| Compound | Space group | Case | Functional | Density of states within about 0.4 eV of the Fermi level [states/eV per atom] |
|---|---|---|---|---|
| Ti₃TaSi₄C₈ | R3m | pressure: 8 GPa | TM | 0.172 |